bare cubic TaN(100), distorted, reaction Mo(PhEt)2 → C16H19Mo* + H* (by C-H scission, on the surface's metal atoms; Mo(PhEt)2 = bis(ethylbenzene)molybdenum), 1.54 nm² cell by r2SCAN+rVV10 (remark: this method missed its lab check on barriers; a higher saddle may lie on the way; a structure isn't fully relaxed; the ideal slab's distortion is peculiar to this cell) -> transition-state energy relative to the separated reactants -0.97 eV
W (110), bare, reaction Hf(NMe2)4 → Hf(NMe2)3* + NMe2* (Hf(NMe2)4 = tetrakis(dimethylamido)hafnium) at a full inhibitor layer of chlorotrimethylsilane (bound by SiMe3Cl → SiC3H9* + Cl*; 2.0 per nm²), 1.48 nm² supercell by r2SCAN+rVV10 (remark: not checked against measurements; from a constrained structure, not a true saddle; the inhibitors move aside, over an unknown barrier; the top may be a constrained point on the way into the layer) -> transition-state energy relative to the separated reactants 0.04 eV
bare (100) face of TiN, reaction Ru(cymene)(chd) → Ru(cymene)* + chd* (Ru(cymene)(chd) = (1,3-cyclohexadiene)(p-cymene)ruthenium) at a full inhibitor layer of aniline (bound by aniline → C6H6N* + ½ H2; 4.5 per nm²), less one molecule per cell,, 1.78 nm² supercell by optB88-vdW//r2SCAN+rVV10 (remark: not checked against measurements; a structure isn't fully relaxed; from a constrained structure, not a true saddle; the inhibitors move aside, over an unknown barrier) -> transition-state energy relative to the separated reactants 4.49 eV
hexagonal La₂O₃(0001) surface with a hydroxyl density of 10.0 OH/nm², reaction MoO2Cl2 → MoO2Cl* + Cl* at a full inhibitor layer of butanethiol (bound by BuSH + OH* → C4H9S* + H2O; 5.8 per nm²), less one molecule per cell,, 1.20 nm² supercell by HSE06-D3(BJ)//r2SCAN+rVV10 (remark: not checked against measurements; the slab has a lower form; the surface has many forms, and lower ones may exist; the top may be a constrained point on the way into the layer; the top of the way in, as none of the reaction's own was located) -> transition-state energy relative to the separated reactants -0.52 eV, TS energy on the inhibited surface relative to that on the uninhibited surface, each at its best site 2.71 eV
a-HfO₂ at 6.7 OH nm⁻² with surface-bound O-MoH(C₅H₅)₂* from the Cp2MoH2 + O-H* step with H₂ elimination, reaction MoH(C5H5)2* + H2 → MoH2(C5H5)2* + H* (with that H on an atom that held the fragment), 1.19 nm² supercell by optB88-vdW//r2SCAN+rVV10 (remark: not checked against measurements; one patch of a glass that a learned potential made; the saddle may be that of another motion) -> transition-state energy relative to the separated reactants 1.02 eV
bare W-terminated (0001) surface of WC, reaction [C6H5N]H* + Hf(NMe2)4 → [C6H5N]Hf(NMe2)3* + HNMe2 (Hf(NMe2)4 = tetrakis(dimethylamido)hafnium) at a full inhibitor layer of aniline (bound by aniline → C6H6N* + ½ H2; 3.4 per nm²), 0.88 nm² supercell by optB88-vdW//r2SCAN+rVV10 (remark: not checked against measurements; the layer has a lower form) -> transition-state energy relative to the separated reactants -0.83 eV, reaction energy to the adsorbed products, relative to the separated reactants -1.81 eV, overall reaction energy, separated reactants to separated products -0.84 eV
amorphous Si₃N₄, surface groups: 4.3 NH₂/nm² + 4.3 NH/nm², reaction N-H* + Ru(tmm)(CO)3 → N-Ru(CO)3(tmm·H)* (Ru(tmm)(CO)3 = tricarbonyl(trimethylenemethane)ruthenium) at a full inhibitor layer of octylphosphonic acid (bound by OctPO3H2 + NH2* → PC8H18O3* + NH3; 4.3 per nm²), less one molecule per cell,, 1.16 nm² supercell by r2SCAN+rVV10 (remark: not checked against measurements; a lower path may exist; energies may be too low, as the slab itself rearranged; from a constrained structure, not a true saddle; its edge-sharing tetrahedra may be unusually reactive; one patch of a glass that a learned potential made; the reference layer relaxed to a lower form; the slab has a lower form) -> transition-state energy relative to the separated reactants 5.08 eV, transition-state energy relative to the adsorbed state 5.78 eV, TS energy on the inhibited surface relative to that on the uninhibited surface, each at its best site 4.71 eV
hydroxylated wurtzite ZnO(0001) (5.6 bridging OH/nm²), reaction Ru(dmbd)(CO)3 → RuC9H10O3* (in which the surface's O-H bond parts; Ru(dmbd)(CO)3 = tricarbonyl(2,3-dimethylbutadiene)ruthenium), 1.08 nm² supercell by HSE06-D3(BJ)//r2SCAN+rVV10 (remark: r2SCAN+rVV10 missed its lab check on barriers; the polar slab has an unscreened field) -> transition-state energy relative to the separated reactants -0.23 eV